Calculated properties

[PBEsol] ScAuSi (P6̄m2), -0.5% (0001) biaxial strain: strain energy per atom = 0.883 meV per atom, average in-plane stress (σxx + σyy)/2 (tensile > 0) = -1.597 GPa